## krypton in Fm-3m
r2SCAN+D3(BJ)-ATM+SOC results
volume: 46.6 Å3/atom

## MgSnS2 in P4/nmm
PBEsol results
E_form: -0.91 eV/atom